{"compound": "α-aluminum oxide", "space_group": "R-3c", "system": "defect pair of a substitutional N impurity at the O site and a substitutional Zr impurity at the Al site, charge -1, spin 1/2, about C1 symmetry, nucleus: Al with 6 O at 1.80 to 2.02 Å, 3.21 Å from the atom with the most spin", "method": "r²SCAN on HSE06 geometries", "²⁷Al nuclear quadrupole coupling constant (NQCC) [MHz]": -4.57, "spin-up minus spin-down electron count in the atom's Voronoi cell [electrons]": 0.007}
{"compound": "w-aluminum nitride", "system": "defect pair of a substitutional S impurity at the N site and a substitutional Ti impurity at the Al site, charge +1, spin 1/2, about Cs symmetry, nucleus: Al with 3 N at 1.85 to 1.86 Å and 1 S at 2.21 Å, 3.79 Å from the atom with the most spin, mean of 2 alike", "method": "HSE06", "²⁷Al nuclear quadrupole coupling constant (NQCC) [MHz]": 11.9, "EFG asymmetry parameter η": 0.24, "spin-up minus spin-down electron count in the atom's Voronoi cell [electrons]": 0.006, "integrated s spin density inside the atomic PAW sphere [electrons]": 0.001, "PAW-sphere p spin population of the atom [electrons]": 0.003}
{"compound": "cubic yttria", "space_group": "Ia-3", "system": "defect pair of a substitutional Al impurity at the Y site and interstitial O, charge +1, spin 1/2, on the Y site with 6 O at a mean 2.28 Å, about C1 symmetry, nucleus: Al with 5 O at 1.82 to 2.09 Å, part of the defect, 3.03 Å from the atom with the most spin", "method": "PBEsol on HSE06 geometries", "remark": "this charge is never the stable one", "²⁷Al nuclear quadrupole coupling constant (NQCC) [MHz]": -6.57, "spin-up minus spin-down electron count in the atom's Voronoi cell [electrons]": -0.003}
{"compound": "cassiterite (tin dioxide)", "system": "defect pair of a substitutional Al impurity at the Sn site and a substitutional Ta impurity at the Sn site, charge +1, spin 1/2, about Cs symmetry, nucleus: Al with 6 O at 1.91 to 2.11 Å, part of the defect, 2.03 Å from the atom with the most spin", "method": "PBEsol on HSE06 geometries", "²⁷Al nuclear quadrupole coupling constant (NQCC) [MHz]": 4.51, "spin-up minus spin-down electron count in the atom's Voronoi cell [electrons]": -0.006}